First-principles data

Ir₂Ba₂BGe₂ (space group C2/m), (010) face, t_film = 10.7 Å; HSE12s; N(E) within ~0.2 eV of EF: 0.363 states/eV per atom
Sc3NiZn2 (space group Cmmm), (100) surface, 11.6 Å film; DFT-LDA; N(E) within ~0.2 eV of EF: 0.853 states/eV per atom
GaNiTa (space group I4mm), (100) face, t_film = 11.4 Å; GGA-PBEsol; N(E) within ~0.2 eV of EF: 0.750 states/eV per atom
CaMgY2 (space group P4/mmm); HSE; N(E) within ~0.2 eV of EF: 0.674 states/eV per atom; avg. Fermi velocity vF: 2.394 10⁵ m/s
AlAg₂Mn₂S₆, (010) surface slab, ~10 Å thick, indexed on the ordered crystal's axes, outermost S replaced by Te; GGA-PBEsol; N(E) within ~0.2 eV of EF: 0.347 states/eV per atom; spin polarization ratio near the Fermi energy: -1.03 %; max. atomic spin moment ms: 2.377 μ_B
Sc3AuAl2, (110) film, about 10 Å thick, with Zn for the outermost Al; GGA-PBEsol; N(E) within ~0.2 eV of EF: 0.917 states/eV per atom
La4Zn2In (space group R-3m), (10-11) surface, 8.9 Å film; r²SCAN; N(E) within ~0.2 eV of EF: 0.849 states/eV per atom
AlAu₂Hf (space group P6₃/mmc), (101̄0) face, t_film = 3.8 Å; r²SCAN; N(E) within ~0.2 eV of EF: 1.071 states/eV per atom